Calculations on Sc₃FeCo₈Al₄ (space group I4/mmm) with PBEsol yield a formation energy of -0.46 eV/atom.
Calculations on FeCo₂ (space group P3̄m1) with r²SCAN yield a density of 8.59 g/cm³, an energy above competing phases of 22 meV/atom, a cohesive energy of 4.81 eV/atom and a states at Fermi level of 0.81 per eV per atom.